Simulation summary

Within r2SCAN+rVV10, amorphous Hf67Nb33 oxide (remark: a learned potential made the glass; this method failed its lab check; its conductivities tend to be low) is found to have an Allen–Feldman thermal conductivity κ<sub>AF</sub> at T = 600 K of 0.971 W/(m·K).
Within r2SCAN+rVV10, non-crystalline 86.4SnO<sub>2</sub>-13.6Ga<sub>2</sub>O<sub>3</sub> (mol%) (remark: a learned potential made the glass; this method failed its lab check; its conductivities tend to be low) is found to have an Allen–Feldman thermal conductivity κ<sub>AF</sub> at T = 100 K of 0.441 W/(m·K), an Allen–Feldman thermal conductivity κ<sub>AF</sub> at T = 150 K of 0.596 W/(m·K), an Allen–Feldman thermal conductivity κ<sub>AF</sub> at T = 200 K of 0.705 W/(m·K), an Allen–Feldman thermal conductivity κ<sub>AF</sub> at T = 250 K of 0.783 W/(m·K), an Allen–Feldman thermal conductivity κ<sub>AF</sub> at T = 400 K of 0.905 W/(m·K) and an Allen–Feldman thermal conductivity κ<sub>AF</sub> at T = 500 K of 0.943 W/(m·K).
Within r2SCAN+rVV10, amorphous Al80Ca20 oxynitride with 5% N (remark: a learned potential made the glass; this method failed its lab check; its conductivities tend to be low) is found to have an Allen–Feldman thermal conductivity κ<sub>AF</sub> at T = 100 K of 0.538 W/(m·K), an Allen–Feldman thermal conductivity κ<sub>AF</sub> at T = 150 K of 0.813 W/(m·K), an Allen–Feldman thermal conductivity κ<sub>AF</sub> at T = 200 K of 1.01 W/(m·K), an Allen–Feldman thermal conductivity κ<sub>AF</sub> at T = 250 K of 1.16 W/(m·K), an Allen–Feldman thermal conductivity κ<sub>AF</sub> at T = 400 K of 1.40 W/(m·K) and an Allen–Feldman thermal conductivity κ<sub>AF</sub> at T = 500 K of 1.47 W/(m·K).
non-crystalline 43.1CaO-19.8Al<sub>2</sub>O<sub>3</sub>-37.1SiO<sub>2</sub> (mol%) was studied in r2SCAN+rVV10 (remark: a learned potential made the glass; this method failed its lab check; its conductivities tend to be low), where its Allen–Feldman thermal conductivity κ<sub>AF</sub> at T = 600 K equals 1.06 W/(m·K).
non-crystalline Ge<sub>40</sub>As<sub>13</sub>S<sub>31</sub>Te<sub>16</sub> was studied in r2SCAN+rVV10 (remark: a learned potential made the glass; this method failed its lab check; its conductivities tend to be low), where its Allen–Feldman thermal conductivity κ<sub>AF</sub> at T = 600 K equals 0.188 W/(m·K).
non-crystalline 40.8Al<sub>2</sub>O<sub>3</sub>-31SiO<sub>2</sub>-28.2SrO (mol%) was studied in r2SCAN+rVV10 (remark: a learned potential made the glass; this method failed its lab check; its conductivities tend to be low), where its Allen–Feldman thermal conductivity κ<sub>AF</sub> at T = 100 K equals 0.426 W/(m·K), its Allen–Feldman thermal conductivity κ<sub>AF</sub> at T = 150 K equals 0.601 W/(m·K), its Allen–Feldman thermal conductivity κ<sub>AF</sub> at T = 200 K equals 0.725 W/(m·K), its Allen–Feldman thermal conductivity κ<sub>AF</sub> at T = 250 K equals 0.814 W/(m·K), its Allen–Feldman thermal conductivity κ<sub>AF</sub> at T = 400 K equals 0.965 W/(m·K) and its Allen–Feldman thermal conductivity κ<sub>AF</sub> at T = 500 K equals 1.02 W/(m·K).
Within r2SCAN+rVV10, non-crystalline 71SnO<sub>2</sub>-16WO<sub>3</sub>-13MgO (mol%) (remark: a learned potential made the glass; this method failed its lab check; its conductivities tend to be low) is found to have an Allen–Feldman thermal conductivity κ<sub>AF</sub> at T = 100 K of 0.384 W/(m·K), an Allen–Feldman thermal conductivity κ<sub>AF</sub> at T = 150 K of 0.516 W/(m·K), an Allen–Feldman thermal conductivity κ<sub>AF</sub> at T = 200 K of 0.607 W/(m·K), an Allen–Feldman thermal conductivity κ<sub>AF</sub> at T = 250 K of 0.671 W/(m·K), an Allen–Feldman thermal conductivity κ<sub>AF</sub> at T = 400 K of 0.775 W/(m·K) and an Allen–Feldman thermal conductivity κ<sub>AF</sub> at T = 500 K of 0.807 W/(m·K).
non-crystalline C<sub>83</sub>H<sub>17</sub> (1.867 g/cc) was studied in r2SCAN+rVV10 (remark: a learned potential made the glass; this method failed its lab check; its conductivities tend to be low), where its Allen–Feldman thermal conductivity κ<sub>AF</sub> at T = 600 K equals 1.92 W/(m·K).
non-crystalline 46In<sub>2</sub>O<sub>3</sub>-54SnO<sub>2</sub> (mol%) was studied in r2SCAN+rVV10 (remark: a learned potential made the glass; this method failed its lab check; its conductivities tend to be low), where its Allen–Feldman thermal conductivity κ<sub>AF</sub> at T = 100 K equals 0.441 W/(m·K), its Allen–Feldman thermal conductivity κ<sub>AF</sub> at T = 150 K equals 0.582 W/(m·K), its Allen–Feldman thermal conductivity κ<sub>AF</sub> at T = 200 K equals 0.681 W/(m·K), its Allen–Feldman thermal conductivity κ<sub>AF</sub> at T = 250 K equals 0.749 W/(m·K), its Allen–Feldman thermal conductivity κ<sub>AF</sub> at T = 400 K equals 0.854 W/(m·K) and its Allen–Feldman thermal conductivity κ<sub>AF</sub> at T = 500 K equals 0.885 W/(m·K).
Within r2SCAN+rVV10, non-crystalline Sb<sub>26</sub>Ge<sub>12</sub>S<sub>49</sub>Se<sub>13</sub> (remark: a learned potential made the glass; this method failed its lab check; its conductivities tend to be low) is found to have an Allen–Feldman thermal conductivity κ<sub>AF</sub> at T = 600 K of 0.173 W/(m·K).
amorphous Ge25Sb20Se55 was studied in r2SCAN+rVV10 (remark: a learned potential made the glass; this method failed its lab check; its conductivities tend to be low), where its Allen–Feldman thermal conductivity κ<sub>AF</sub> at T = 100 K equals 0.142 W/(m·K), its Allen–Feldman thermal conductivity κ<sub>AF</sub> at T = 150 K equals 0.150 W/(m·K), its Allen–Feldman thermal conductivity κ<sub>AF</sub> at T = 200 K equals 0.154 W/(m·K), its Allen–Feldman thermal conductivity κ<sub>AF</sub> at T = 250 K equals 0.155 W/(m·K), its Allen–Feldman thermal conductivity κ<sub>AF</sub> at T = 400 K equals 0.157 W/(m·K) and its Allen–Feldman thermal conductivity κ<sub>AF</sub> at T = 500 K equals 0.158 W/(m·K).
Within r2SCAN+rVV10, non-crystalline Si<sub>0.9</sub>Y<sub>0.1</sub>O<sub>0.818</sub>N<sub>0.755</sub> (remark: a learned potential made the glass; this method failed its lab check; its conductivities tend to be low) is found to have an Allen–Feldman thermal conductivity κ<sub>AF</sub> at T = 600 K of 1.28 W/(m·K).